Calculated properties

transition-state theory on rev-vdW-DF2//r2SCAN+rVV10 gives the reaction GeCl4 → GeCl3* + Cl* on amorphous SiO<sub>2</sub> dried to 1.4 free OH per nm², with strained Si atoms exposed (10 Pa gas pressure, 1.45 nm² cell) (remark: this method missed its lab check on sticking probabilities; one patch of a glass that a learned potential made; the slab has a lower form; with estimated vibrations) a decadic logarithm of the rate coefficient in s⁻¹ for reaction out of the adsorbed state at 250 °C of 7.0.
transition-state theory on optB88-vdW//r2SCAN+rVV10 predicts that the reaction N-H* + HfCl4 → N-HfCl3* + HCl at a full inhibitor layer of benzotriazole (bound by benzotriazole + NH2* → C6H4N3* + NH3; 3.4 per nm²), less one molecule per cell, on amorphous Si<sub>3</sub>N<sub>4</sub>, surface groups: 4.3 NH<sub>2</sub>/nm² + 4.3 NH/nm² (10 Pa gas pressure, 1.16 nm² cell) (remark: not checked against measurements; from a constrained structure, not a true saddle; its edge-sharing tetrahedra may be unusually reactive; one patch of a glass that a learned potential made; the slab has a lower form; with estimated vibrations) has a decadic logarithm of the rate coefficient in s⁻¹ for reaction out of the adsorbed state at 250 °C of 1.6.
transition-state theory on rev-vdW-DF2//r2SCAN+rVV10 predicts that the reaction Ru(tmm)(CO)3 → Ru(tmm)(CO)2* + CO* (Ru(tmm)(CO)3 = tricarbonyl(trimethylenemethane)ruthenium) at a full inhibitor layer of isopropanol (bound by iPrOH → C3H7O* + ½ H2; 3.8 per nm²) on clean (0001) facet of Ru (10 Pa gas pressure, 1.57 nm² cell) (remark: not checked against measurements; from a constrained structure, not a true saddle; the inhibitors move aside, over an unknown barrier; the rate leaves out the wait in a deeper state, so may be far too fast; the top may be a constrained point on the way into the layer; with estimated vibrations) has a decadic logarithm of the rate coefficient in s⁻¹ for reaction out of the adsorbed state at 250 °C of -0.2.
transition-state theory on optB88-vdW//r2SCAN+rVV10 predicts that the reaction MoO2Br2 → MoO2Br* + Br* at a full inhibitor layer of acetylacetone (enol) (bound by Hacac + OH* → C5H7O2* + H2O; 3.6 per nm²), less one molecule per cell, on amorphous Al<sub>2</sub>O<sub>3</sub> film surface with an areal OH density of 7.2/nm² (10 Pa gas pressure, 1.11 nm² cell) (remark: not checked against measurements; from a constrained structure, not a true saddle; one patch of a glass that a learned potential made; the slab has a lower form; with estimated vibrations) has a decadic logarithm of the rate coefficient in s⁻¹ for reaction out of the adsorbed state at 400 °C of 4.8.